Simulation summary

r2SCAN+rVV10 predicts that I₃NZnZr (Pmmn) has an electron DOS mass of 0.68 m₀, a smallest principal value of the conduction-band effective mass tensor of 0.28 m₀, a vertical energy gap from the conduction band edge to the next band up of 1.81 eV, a hole density-of-states effective mass of 3.29 m₀, a smallest principal effective mass of holes of 0.31 m₀ and a splitting between the top two valence bands at the VBM of 0.22 eV.